We ran r2SCAN+rVV10 on the Ag2PbMgS4 (100) surface in I-4 (remark: may be polar) and found that its surface energy is 0.64 J/m².